Simulation summary

NiSbS (P213), (001) surface, 8.8 Å film / r2SCAN / density of states within about 0.2 eV of the Fermi level: 0.444 states/eV per atom
YPt2In (P21/m) / SOGGA (remark: doubtful) / density of states within about 0.2 eV of the Fermi level: 0.516 states/eV per atom